| Crystal | System | Functional | Remark | Result |
|---|---|---|---|---|
| bare TiN(100) | reaction [C8H17S]* + Ru(tmm)(CO)3 → [C8H17S]Ru(tmm)(CO)2* + CO (Ru(tmm)(CO)3 = tricarbonyl(trimethylenemethane)ruthenium) at a full inhibitor layer of 1-octanethiol (bound by OctSH → C8H17S* + ½ H2; 5.6 per nm²), less one molecule per cell,, 1.78 nm² cell | r²SCAN+rVV10 | not checked against measurements; from a constrained structure, not a true saddle; the reference layer relaxed to a lower form | transition-state energy (relative to the separated reactants) 2.83 eV |
| amorphous HfO2 film surface with an areal OH density of 6.7/nm² | reaction O-[C6H15Si]* + Hf(NMe2)4 → O-Hf(NMe2)3* + [C6H15Si]NMe2 (Hf(NMe2)4 = tetrakis(dimethylamido)hafnium) at a full inhibitor layer of butyl(dimethylamino)dimethylsilane (bound by SiMe2(nBu)(NMe2) + H* → SiC6H15* + C2H7N; 2.5 per nm²), 1.19 nm² periodic slab model | optB88-vdW//r²SCAN+rVV10 | not checked against measurements; from a constrained structure, not a true saddle; one patch of a glass that a learned potential made | transition-state energy (relative to the separated reactants) 3.26 eV; activation barrier (from the adsorbed state) 4.33 eV |
| amorphous SiO2 with 4.1 OH per nm² | reaction O-H* + MoO2Cl2 → O-MoO2Cl* + HCl at a full inhibitor layer of (dimethylamino)dimethyl(octyl)silane (bound by SiMe2(nOct)(NMe2) + H* → SiC10H23* + C2H7N; 2.8 per nm²), less one molecule per cell,, 1.45 nm² cell | r²SCAN+rVV10 | not checked against measurements; one patch of a glass that a learned potential made; the reference layer relaxed to a lower form; the slab has a lower form | transition-state energy (relative to the separated reactants) 0.29 eV; activation barrier (from the adsorbed state) 0.91 eV; reaction energy (from the separated reactants to the adsorbed products) 0.22 eV; reaction energy (from the separated reactants to the separated products) 0.24 eV |
| clean (111) facet of Cu | reaction HfCl4 → HfCl3* + Cl* at a full inhibitor layer of 1,3-diisopropylimidazol-2-ylidene (bound by IiPr → IiPr*; 1.3 per nm²), 1.48 nm² periodic slab model | optB88-vdW//r²SCAN+rVV10 | not checked against measurements; the top may be a constrained point on the way into the layer | transition-state energy (relative to the separated reactants) -0.39 eV; shift of the transition-state energy by the inhibitor (inhibited less uninhibited surface, each at its best site) 0.32 eV |
| bare Ru(0001) | reaction Rh(acac)3 → C15H20O6Rh* + H* (by C-H scission; Rh(acac)3 = tris(acetylacetonato)rhodium) at a full inhibitor layer of (dimethylamino)trimethylsilane (bound by SiMe3(NMe2) → SiC5H14N* + ½ H2; 1.9 per nm²), less one molecule per cell,, 1.57 nm² cell | optB88-vdW//r²SCAN+rVV10 | not checked against measurements; a higher saddle may lie on the way; an unconfirmed saddle | transition-state energy (relative to the separated reactants) -1.36 eV; activation barrier (from the adsorbed state) 0.27 eV; shift of the transition-state energy by the inhibitor (inhibited less uninhibited surface, each at its best site) 1.15 eV |
| clean (110) facet of W | reaction [C4H9S]* + Hf(OtBu)4 → OtBu* + [C4H9S]Hf(OtBu)3 (Hf(OtBu)4 = tetrakis(tert-butoxo)hafnium) at a full inhibitor layer of butanethiol (bound by BuSH → C4H9S* + ½ H2; 6.1 per nm²), less one molecule per cell,, 1.48 nm² periodic slab model | optB88-vdW//r²SCAN+rVV10 | not checked against measurements; from a constrained structure, not a true saddle; the reference layer relaxed to a lower form | transition-state energy (relative to the separated reactants) 7.31 eV; activation barrier (from the adsorbed state) 8.65 eV |
| wurtzite CoO(0001) with 5.7 bridging OH per nm² (a model of native cobalt oxide) | reaction SiMe2(NMe2)2 → SiMe2(NMe2)* + NMe2* (SiMe2(NMe2)2 = bis(dimethylamino)dimethylsilane), 1.40 nm² periodic slab model | rev-vdW-DF2//r²SCAN+rVV10 | r2SCAN+rVV10 missed its lab check on barriers; this method nearly closes the oxide's gap | transition-state energy (relative to the separated reactants) -0.02 eV |
| clean (110) facet of Mo | reaction MoO2Cl2 → MoO2Cl2* (between the inhibitors) at a full inhibitor layer of CF3C2H4SH (bound by CF3C2H4SH → C3H4SF3* + ½ H2; 5.9 per nm²), 1.54 nm² periodic slab model | rev-vdW-DF2//r²SCAN+rVV10 | not checked against measurements; the inhibitors move aside, over an unknown barrier; the top may be a constrained point on the way into the layer | transition-state energy (relative to the separated reactants) 3.19 eV |
| amorphous Al2O3 film surface with an areal OH density of 7.2/nm² | reaction Mo(CO)6 → Mo(CO)5* + CO at a full inhibitor layer of trimethoxy(phenyl)silane (bound by SiPh(OMe)3 + H* → SiC8H11O2* + CH4O; 1.8 per nm²), less one molecule per cell,, 1.11 nm² periodic slab model | r²SCAN+rVV10 | not checked against measurements; one patch of a glass that a learned potential made; the slab has a lower form | transition-state energy (relative to the separated reactants) 0.36 eV; activation barrier (from the adsorbed state) 1.15 eV; reaction energy (from the separated reactants to the adsorbed products) -0.18 eV; reaction energy (from the separated reactants to the separated products) -0.11 eV |
| θ-TaN(0001), with a full layer of NH in the places of the next N | reaction N-H* + Hf(NMe2)4 → N-Hf(NMe2)3* + HNMe2 (Hf(NMe2)4 = tetrakis(dimethylamido)hafnium), 0.89 nm² cell | rev-vdW-DF2//r²SCAN+rVV10 | r2SCAN+rVV10 missed its lab check on barriers; crowded by its periodic images; its electronic state is in doubt | transition-state energy (relative to the separated reactants) 0.17 eV |
| a-MoO3 with 4.1 OH/nm² (Mo native oxide model) | reaction Ru(EtCp)2 → C14H17Ru* + H* (by C-H scission; Ru(EtCp)2 = bis(ethylcyclopentadienyl)ruthenium) at a full inhibitor layer of aniline (bound by aniline + OH* → C6H6N* + H2O; 2.7 per nm²), 1.46 nm² periodic slab model | r²SCAN+rVV10 | not checked against measurements; from a constrained structure, not a true saddle; one patch of a glass that a learned potential made | transition-state energy (relative to the separated reactants) 0.31 eV; activation barrier (from the adsorbed state) 1.24 eV; shift of the transition-state energy by the inhibitor (inhibited less uninhibited surface, each at its best site) 0.25 eV |